## HfO2 (amorphous, 6.7 surface OH per nm²), surface O atom (bonded to H and 2 Hf, and to Zr of the adsorbate; 2.2 Å below the adsorbate-free surface's top heavy atom) beside intact adsorbed ZrCl4, coverage 0.84 per nm²
HSE06 ΔSCF on r2SCAN+rVV10 geometries results
remark: its lab check passed, but had no case like this; one small patch, and a learned potential made the glass; a bond of the surface opens
oxygen 1s ionisation energy referred to the adsorbate-free surface's vacuum level after calibration against a single measured line: 536.67 eV
EB(O 1s) − EB(substrate O 1s): 2.33 eV